compound & space group & method & absorption cross section per unit volume of a small sphere in water from 400 to 700 nm [μm²/μm³] & absorption cross section per unit volume of a small sphere in water from 700 to 1350 nm [μm²/μm³] \\
\hline
HfTaRu2 & Fm-3m & r²SCAN & 8.4 & 7.2 \\